First-principles data

The (001) surface of orthorhombic Sc3InN4 (Pmmn) (12.7-Å-thick slab) was studied in r2SCAN+D3(BJ)-ATM+SOC, where its electron affinity equals 4.29 eV.